Simulation summary

At the r²SCAN level, Pd diffusion by exchange with a vacancy in hexagonal Ti3SiC2 in P6_3/mmc, No. 194 (on the Si sublattice, in a pair with one Si vacancy) (remark: not checked against measurements; activation energies built on it missed their lab check) shows a migration energy in the (001) plane of 0.70 eV and a peak energy of the highest impurity–vacancy exchange step, measured from the most strongly bound impurity–vacancy pair of 0.32 eV.
According to HSE, Ni migration by the interstitial mechanism in HfSiO4 in I41/amd (path: the lowest for long-range travel along one line, charge +2) (remark: not checked against measurements) has a migration barrier of 0.76 eV and a migration volume (positive if pressure raises the barrier) of 2.4 Å3.
According to RPBE, diffusion of the interstitial B along the coincidence interface of Al3Sc(111) with Ta-terminated WC-type TaN(0001) (surface cell ratio 1:4, misorientation 0°, ε1 = -1.6% and ε2 = -1.6% in TaN) (remark: the same calculation in r2SCAN missed its lab check; an idealized interface) has an activation energy for migration along [10-1] of 1.71 eV, an activation energy for migration along [-12-1] of 1.71 eV, an excess migration barrier over bulk for the easiest direction of 0.14 eV and a migration barrier in the easiest direction minus the bulk's, plus the segregation energy of -0.62 eV.
According to HSE, diffusion of interstitial Pt in hexagonal GeO2 (path: the lowest for long-range travel along one line, charge 0) (remark: not checked against measurements) has a migration barrier of 0.69 eV.
At the GGA-PBEsol level, diffusion of the pair of substitutional C and a vacancy on Si sites in bulk MnP-type NiSi (remark: not checked against measurements) shows a migration energy of 0.91 eV.
At the r²SCAN level, Zn migration by the interstitial mechanism in NiSi2 in Fm-3m (remark: not checked against measurements) shows a migration barrier in all three dimensions of 1.16 eV and a formation energy of the highest transition state for Zn migration, referenced to bulk Zn of 5.00 eV.
According to RPBE, H_i migration along the (11-21) twin boundary of WC-structure TaN (remark: not checked against measurements) has an activation energy for migration along [1-100] of 0.90 eV, an activation energy for migration along [11-2-6] of 0.90 eV, an excess migration barrier over bulk for the easiest direction of -0.99 eV and a migration barrier in the easiest direction minus the bulk's, plus the segregation energy of -1.17 eV.
At the r²SCAN level, diffusion of interstitial Fe in trigonal V2N in P-31m, No. 162 (remark: not checked against measurements) shows a migration energy in the (001) plane of 1.64 eV, a migration barrier in all three dimensions of 2.05 eV and a formation energy of the highest transition state for Fe migration, referenced to bulk Fe of 5.57 eV.
According to GGA-PBEsol, diffusion of the Si self-interstitial along the coincidence interface of B20 CoSi(001) with N-terminated TiN(111) (surface cell ratio 6:15, misorientation 0°, ε1 = 1.5% and ε2 = -2.4% in TiN) (remark: the same calculation in r2SCAN missed its lab check; an idealized interface; the defect's lowest form includes an antisite, and might come apart; not relaxed in its magnetic state; the interface was relaxed in a higher electronic state) has an activation energy for migration along [100] of 1.19 eV.
At the RPBE on r2SCAN geometries level, Os migration by the vacancy mechanism in W in Im-3m (on W's site, paired with a vacancy of W) (remark: not checked against measurements) shows a migration barrier in all three dimensions of 1.56 eV, a peak energy of the highest impurity–vacancy exchange step, measured from the most strongly bound impurity–vacancy pair of 1.42 eV and an impurity–vacancy binding energy (positive if attractive) of 0.48 eV.
According to RPBE on r2SCAN geometries, Rh diffusion by exchange with a vacancy in cubic ZrC in Fm-3m, No. 225 (on the Zr sublattice, in a pair with one Zr vacancy) (remark: not checked against measurements; a lower path may be missing; activation energies built on it missed their lab check) has a migration barrier in all three dimensions of 5.43 eV and a peak energy of the highest impurity–vacancy exchange step, measured from the most strongly bound impurity–vacancy pair of 4.98 eV.
At the optB86b-vdW on r2SCAN geometries level, Mg diffusion by exchange with a vacancy in orthorhombic ZrSi2 in Cmcm, No. 63 (on Si's site, paired with a Si vacancy, axes c < a < b) (remark: not checked against measurements; activation energies built on it missed their lab check) shows an E_m along [001] of 1.02 eV, an upper bound on E_m for in-plane migration in (010) of 1.04 eV, an upper limit on the migration energy for diffusion in all three dimensions of 2.06 eV and a peak energy of the highest impurity–vacancy exchange step, measured from the most strongly bound impurity–vacancy pair of 0.34 eV.